the second transition state in the aqueous cleavage of the Nb-O bond of NbO(OH)2-ONbO(OH)2 (a cluster model of Nb2O5) by HCl, 3 further explicit waters, etchant at 1 mol/L, its parts already together, a path on which the metal first binds the new group; at this point: Nb-O breaks by B3LYP-D4/C-PCM => Nb–O_LG distance (LG: leaving group) 3.166 Å, modulus of the imaginary frequency ωi 48 cm⁻¹
gas-phase reaction NbF5 + CH3CH2OH → Nb(CH3CH2O)F4 + HF by ωB97X-D3(BJ) => length of the newly formed Nb–O bond in the first product 1.82 Å, first-product Mayer bond order for the newly created Nb–O bond 1.11, Hirshfeld atomic charge of niobium in product 1 1.09 e, length of the new hydrogen–fluorine bond in the second reaction product 0.93 Å, Mayer bond index for the H-F bond formed in the second product 0.97